Computed values

1. 4H-silicon carbide [P6_3mc], boron-fluorine pair (BSi–FC), 4H polytype, charge +1, spin 1/2, on the hexagonal site of Si and the quasi-cubic site of C, about C1 symmetry, nucleus: Si with 3 C at 1.84 to 1.85 Å, with the most spin: PBEsol on HSE06 geometries (remark: this charge is never the stable one) site spin magnetisation (Voronoi-cell integration) 0.330 electrons